Calculated properties

Crystal & Space group & Functional & Volume per atom [Å3/atom] \\
\hline
Ba2LaBiO6 & Fm-3m, cubic & r²SCAN & 17.3 \\
YAg6Al4 & P-6m2 & r²SCAN & 18.1 \\
Sr2NiPt3Sb4 & P-4m2, tetragonal & r²SCAN & 22.9 \\
La4Pd2In5 & P2/m & r²SCAN & 27.5 \\